Calculations on a free-standing 0.47 nm thick (110) film of columbium in Im-3m (2 ML thick) with PBEsol on rescaled r2SCAN geometries (remark: not checked against measurements) yield an excess energy over the bulk crystal (0 K) of 1.110 eV/atom and an excess energy per nominal surface area (0 K) of 2.33 J/m².
Calculations on a free-standing 0.75 nm diameter [111] nanowire of CoSi in P213 (32 atoms per repeat, as Co16Si16) with r²SCAN (remark: not checked against measurements; partly reconstructed from the ideal cut; magnetic here, unlike the bulk, perhaps spuriously) yield an excess energy over the bulk crystal (0 K) of 0.907 eV/atom and an excess energy per nominal surface area (0 K) of 2.59 J/m².